Computed values

| Formula | Space group | Theory | Shear modulus [GPa] | Young's modulus [GPa] | Poisson ratio | Density [g/cm³] | Hydrostatic bulk modulus [GPa] | Universal anisotropy index | lab value |
|---|---|---|---|---|---|---|---|---|---|
| Ti2Co2Ir2ZnGa | P-4m2 | DFT-r2SCAN | 76.5 | 204 | 0.33 | 11.4 | 204 | 1.8 | - |
| calcium indium sulfide | Imma | DFT-r2SCAN | 23.2 | 62.5 | 0.35 | 3.90 | 67.4 | 0.82 | CaIn2S4 (spinel, Fd-3m): density = 4.1 g/cm³ |
| LaIn2Sb | P4/mmm | r2SCAN+rVV10 | 24.5 | 64.4 | 0.31 | 7.48 | 56.8 | 0.47 | - |
| Pr3Ni6Si2 | Im-3m | DFT-r2SCAN | 57.2 | 146 | 0.28 | 7.72 | 111 | 0.23 | - |
| Ti4FePd3 | P4/mmm | DFT-r2SCAN | 57.5 | 153 | 0.33 | 7.86 | 151 | 0.70 | - |
| CaY3In4 | R-3m | DFT-r2SCAN | 25.5 | 66.3 | 0.30 | 5.93 | 55.6 | 4.0 | - |
| Zr2FeIr3 | R-3m | DFT-r2SCAN | 107 | 279 | 0.30 | 13.8 | 228 | 0.31 | - |
| wurtz-stannite Cu2MgSiS4 | - | DFT-r2SCAN | 31.2 | 82.9 | 0.33 | 3.43 | 79.8 | 0.18 | density = 3.392 g/cm³ (orthorhombic, from X-ray cell) |
| Ti5AlGe3 | P6_3/mcm | DFT-r2SCAN | 84.1 | 209 | 0.24 | 5.71 | 135 | 0.08 | - |
| Zr6NiAs2 | P-62m | DFT-r2SCAN | 71.4 | 181 | 0.27 | 7.15 | 130 | 0.10 | - |
| Ta2Mo2O11 | R-3m | r2SCAN+rVV10 | 28.7 | 73.3 | 0.28 | 5.30 | 37.3 | 2.4 | - |
| ScMg6Ag | P4/mmm | DFT-r2SCAN | 28.5 | 71.3 | 0.25 | 2.92 | 47.7 | 2.4 | - |
| Zr2Nb3W | R-3m | DFT-r2SCAN | 39.4 | 109 | 0.39 | 9.06 | 160 | 0.13 | - |
| VW8 | I4/mmm | DFT-r2SCAN | 149 | 386 | 0.29 | 18 | 306 | 0.05 | - |
| Ti3Ru2Rh | P4/mmm | DFT-r2SCAN | 93.5 | 246 | 0.32 | 8.56 | 222 | 0.12 | - |
| BaCrS3 | Pnma | DFT-r2SCAN | 10.3 | 28.8 | 0.40 | 4.29 | 48.7 | 18 | - |
| SrTe3O8 | P4_2/m | DFT-r2SCAN | 29.9 | 81.4 | 0.36 | 6.21 | 93.2 | 12 | - |
| SrCuZnAl | R3m | DFT-r2SCAN | 30.8 | 77.8 | 0.26 | 4.58 | 52.1 | 2.4 | - |
| VMnCoGa | P-43m | DFT-r2SCAN | 96.6 | 217 | 0.12 | 7.92 | 96.4 | 0.84 | - |
| HgGeSb2 | I-42d | r2SCAN+rVV10 | 23.5 | 61.1 | 0.30 | 6.92 | 50.4 | 0.70 | - |
| K2NaMoF6 | Fm-3m | r2SCAN+U | 25.1 | 64.0 | 0.28 | 3.37 | 48.1 | 1.1 | density = 3.2 g/cm³ (elpasolite, powder) |
| LiSr2(CN2)Br3 | Fd-3m | DFT-r2SCAN | 15.8 | 42.0 | 0.33 | 3.92 | 40.7 | 0.42 | - |
| MnCu5 | C2/m | DFT-r2SCAN | 56.0 | 149 | 0.33 | 8.61 | 145 | 2.1 | - |
| Ca2LaRhO6 | P2_1/c | DFT-r2SCAN | 49.2 | 130 | 0.32 | 5.11 | 123 | 0.53 | - |